Computed values

| Formula | System | Method | Remark | Electronic part (gas phase) of the Gibbs activation barrier at 25 °C [kJ/mol] | Solvation part of ΔG_act (continuum model, T = 25 °C) [kJ/mol] | ZPE correction to the activation free energy at 25 °C [kJ/mol] | Thermal enthalpy contribution to ΔG‡ at 25 °C [kJ/mol] | Entropy term (-TΔS) of the free energy barrier at 25 °C [kJ/mol] |
|---|---|---|---|---|---|---|---|---|
| aqueous oxidation of the Si-H bond of SiH2(GeH3)-H (a SiGe cluster model) by H2O2 with HCl | 3 extra explicit H2O, preassociated etchant at 1 mol/L, concerted oxidation | ωB97M-V/SMD//B3LYP-D4 | this method missed its lab check; probably too high, as this functional overestimates saddles with a long O-O bond | 80.5 | 27.3 | -8.1 | 3.3 | 40.5 |